DFT results

We ran rev-vdW-DF2 on *CH3NCH2 → *CH3NCH + *H on CoSi2(111) (Si-terminated) (remark: this method missed its lab check) and found that its activation barrier from the adsorbed reactant is 0.78 eV and its energy of the transition state relative to the gas-phase reactant is -0.72 eV.
We ran r2SCAN+rVV10//rev-vdW-DF2 on the reaction RhCp(CO)2* → Rh(CO)2* + (Cp)* on Rh(111) precovered with 3.8 NH per nm² (slab area 1.57 × 10⁻¹⁴ cm² per cell) (remark: the same calculation in rev-vdW-DF2 missed its lab check on clean surfaces' barriers; DFT didn't follow the whole path; the slab's lower magnetic state isn't used) and found that its activation barrier from the adsorbed reactant is 0.41 eV and its energy of the transition state relative to the gas-phase reactant is -2.94 eV.
We ran optB88-vdW//rev-vdW-DF2 on the reaction TiCpCl2* → TiCl2* + (Cp)* on Si-terminated C49-TiSi2(021) (axes a < c < b) (remark: the same calculation in rev-vdW-DF2 missed its lab check; the surface itself rearranges; a much lower path may exist; DFT didn't follow the whole path) and found that its activation barrier from the adsorbed reactant is 1.87 eV.
We ran r2SCAN+rVV10//rev-vdW-DF2 on the reaction cyclo[CH2CH2CH2CH2CH2CH2CHCH]* → cyclo[CH2CH2CH2CHCH2CH2CHCH]* + H* on Si-terminated IrSi(011) (axes b < a < c) (remark: the same calculation in rev-vdW-DF2 missed its lab check) and found that its activation barrier from the adsorbed reactant is 1.79 eV and its energy of the transition state relative to the gas-phase reactant is 0.08 eV.
When the reaction SiH2Cl2* → SiH2Cl* + Cl* on Mo(321) is calculated with RPBE//rev-vdW-DF2 (remark: it probably has a faster way to split; the saddle is mainly another motion than the bond's breaking; further bonds break past the saddle), the activation barrier from the adsorbed reactant is 0.18 eV and the energy of the transition state relative to the gas-phase reactant is 0.24 eV.
When the reaction NH3* → NH2* + H* on Al-terminated γ-TiAl(110) is calculated with optB88-vdW//rev-vdW-DF2 (remark: the same calculation in rev-vdW-DF2 missed its lab check), the activation barrier from the adsorbed reactant is 0.91 eV and the energy of the transition state relative to the gas-phase reactant is 0.03 eV.
We ran RPBE//rev-vdW-DF2 on the reaction Ta(CH3)(NH2)Cl2* → Ta(NH2)Cl2* + CH3* on N-terminated ε-TaN(10-11) (remark: the barrier may be too low, as DFT didn't follow the whole path) and found that its activation barrier from the adsorbed reactant is 0.58 eV.
We ran rev-vdW-DF2 on the reaction CHNH* → HCN* + H* on Ni-terminated δ-Ni2Si(100) (axes b < a < c) (remark: this method missed its lab check) and found that its activation barrier from the adsorbed reactant is 1.42 eV.
We ran optB88-vdW//rev-vdW-DF2 on the reaction CH3OH* → CH3* + OH* on Ir(111) precovered with 13.6 F per nm² (1.03 nm² cell) (remark: the same calculation in rev-vdW-DF2 missed its lab check on clean surfaces' barriers; only an estimate, as no saddle converged) and found that its activation barrier from the adsorbed reactant is 1.40 eV, its reverse activation barrier from the separately adsorbed products is 0.77 eV and its energy of the transition state less that on the clean surface, both relative to the gas is -2.05 eV.
We ran rev-vdW-DF2 on the dissociation of adsorbed CCHCHCHC(C)CHC into adsorbed CCHC(C)CHCCHC and H on Ru(10-11) (remark: this method missed its lab check) and found that its activation barrier from the adsorbed reactant is 0.83 eV.
When the reaction MoO2(NH2)Cl* → MoO2(NH2)* + Cl* on Mo/N-terminated β-Mo2N(001) is calculated with rev-vdW-DF2 (remark: this method missed its lab check; the program warned about an electronic state; the top lies below the separated reactants or products), the activation barrier from the adsorbed reactant is 0.44 eV.
When the reaction cyclo[CH2CHCHCHCHCH]* → C6H6* + H* on Al-terminated RuAl(100) is calculated with optB88-vdW//rev-vdW-DF2 (remark: the same calculation in rev-vdW-DF2 missed its lab check), the activation barrier from the adsorbed reactant is 0.94 eV.
We ran rev-vdW-DF2 on the reaction Ti(CH3CH(CH3)O)2(NH3)* → Ti(CH3CH(CH3)OH)(CH3CH(CH3)O)(NH2)* on N/Ti-terminated TiN(100) (remark: this method missed its lab check) and found that its activation barrier from the adsorbed reactant is 1.05 eV.
We ran RPBE//rev-vdW-DF2 on the reaction CH3N(CH3)CH2CN(CH3)CH3* → CH3N(CH3)CH2C* + N(CH3)2* on Al/Ni-terminated NiAl(110) and found that its activation barrier from the adsorbed reactant is 0.45 eV.
We ran rev-vdW-DF2 on the reaction SiN(C(CH3)(NCH(CH3)2))(CH(CH3)2)* → iPr-amd* + Si* on Ni/Si-terminated NiSi(111) (iPr-amd: N,N'-diisopropylacetamidinate) (remark: this method missed its lab check; the barrier may be too low, as DFT didn't follow the whole path) and found that its activation barrier from the adsorbed reactant is 0.88 eV.
When C2H6(a) → C2H5(a) + H(a) on Al3Sc(111)-Al/Sc is calculated with optB88-vdW//rev-vdW-DF2 (remark: the same calculation in rev-vdW-DF2 missed its lab check), the activation barrier from the adsorbed reactant is 1.38 eV and the energy of the transition state relative to the gas-phase reactant is 1.05 eV.